{"formula": "La2Ni5Zn5", "sg": "Pmmm, #47", "xc": "r2SCAN meta-GGA", "dNN(Ni–Ni) [Å]": 2.47, "nearest-neighbour bond length d(Ni–Zn) [Å]": 2.51, "nearest-neighbour bond length d(La–Ni) [Å]": 2.97}
{"formula": "AuNb5Pt4", "sg": "P4/mmm, #123", "xc": "r2SCAN meta-GGA", "density of states at the Fermi energy including spin-orbit interaction [per eV per atom]": 0.58}
{"formula": "Cl4Pa", "sg": "I4_1/amd, #141", "xc": "r²SCAN+rVV10", "effective mass of conduction electrons within the a–b plane [m_0]": 11, "c-axis electron effective mass [m_0]": 31}
{"formula": "Br5Cs3Cu2", "sg": "Pnma, #62", "xc": "HSE06 hybrid DFT", "calculated energy gap [eV]": 3.89}